Computed values

Calculations on FeCo4Ga3 (P4/mmm) with GGA-PBEsol yield a theoretical band gap of 0.00 eV. With HSE06 hybrid DFT, we obtain for Zn3SbI3 (Pm, monoclinic) a theoretical band gap of 1.88 eV. With DFT-LDA, we obtain for Ca2Ir (Fm-3m, cubic) a theoretical band gap of 0.00 eV. Calculations on Sr2InRh3O8 (R3m, rhombohedral) with PBE0-1/3 yield a theoretical band gap of 4.72 eV.